Q: What does PET-OMat-S (machine-learned potential) give for Ta4Ti3VFe4 (P2/m)?
A: The G_VRH is 76.48 GPa, the VRH Young's modulus is 201.2 GPa, the frequency of the highest optical mode at Γ in the computed cell is 391.0 cm⁻¹, the mixing enthalpy with respect to Imma TaVFe and Imma TaTiFe is 3.644 meV atom⁻¹, the VRH Poisson's ratio is 0.315 and the polycrystalline longitudinal elastic wave velocity vl is 5.129 km/s.